compound & space group & case & theory & remark & result \\
\hline
cubic double perovskite strontium aluminum niobate & - & germanium incorporated on the aluminum sublattice (Ge$_\text{Al}$), on 1 of 4 sublattice sites & r2SCAN+D3(BJ) & doubtful & net spin moment of the cell 0.333 μB; largest spin moment on one atom 0.098 μB \\
AuCu$_{4}$ & #87 & (110)-oriented surface, 8.3 Å slab & r2SCAN+SOC & - & work function 4.36 eV \\
PbCd$_{3}$Se$_{3}$Te & #25 & neutral lead antisite on the cadmium site (Pb$_\text{Cd}$) (next to 2 Se and 2 Te), 32-atom supercell, elemental reference states & PBEsol & - & formation energy 0.88 eV \\
Sr$_{5}$CaZn$_{6}$ & #65 & (100)-oriented surface, 8.0 Å slab & HSE06 & doubtful: it includes the strain energy of another functional's geometry & surface energy 0.58 J/m² \\
Ru$_{4}$PdSi$_{5}$ & #123 & (110)-oriented surface, 4.1 Å slab & HSE06 & - & computed band gap 0.00 eV \\
MgCu$_{2}$SiSe$_{4}$ & #121 & (100)-oriented surface, 5.7 Å slab & r²SCAN & doubtful: the cells may differ in a second way, such as a distortion that only some of them made, so their differences needn't come from the stated change & surface energy 0.42 J/m² \\
Sc$_{3}$NiAl$_{5}$ & #189 & (10$\bar{1}$0)-oriented surface, 5.8 Å slab & r²SCAN & - & work function 3.69 eV \\
Co2Pd2Ni & I4mm & - & PBEsol & without LO-TO splitting & highest zone-center phonon frequency 268 cm⁻¹ \\
CaNi$_{4}$Al$_{8}$ & #12 & neutral aluminum monovacancy (V$_\text{Al}$) (10-fold site), supercell size: 26 atoms & r²SCAN & - & density of states within about 0.4 eV of the Fermi level 0.403 states/eV per atom \\
Cd$_{3}$ZnS$_{2}$Se$_{2}$ & #35 & phosphorus incorporated on the selenium sublattice (P$_\text{Se}$), on 1 of 8 sublattice sites & optPBE-vdW & doubtful: it includes the strain energy of another functional's geometry & substitution energy 2.03 eV \\
Au$_{3}$Ag$_{2}$Sn$_{3}$ & #193 & (11$\bar{2}$0)-oriented surface, 8.2 Å slab & r²SCAN & doubtful: the cells may differ in a second way, such as a distortion that only some of them made, so their differences needn't come from the stated change & work function 4.56 eV \\
Lu$_{2}$TiO$_{5}$ & #63 & (001)-oriented surface, 10.3 Å slab & r²SCAN & - & electron affinity 1.17 eV \\